DFT results

- MgZnO2 (space group Pmc21), Ir on Mg's site, an ordered alloy: DD-RSH-CAM d_min(Ir–O), q = +3 1.81 Å, displacement of Ir from the lattice site in charge state +3 0.33 Å, d_min(Ir–O), q = +2 1.92 Å, displacement of Ir from the lattice site in charge state +2 0.35 Å, d_min(Ir–O), q = +1 2.01 Å, displacement of Ir from the lattice site in charge state +1 0.37 Å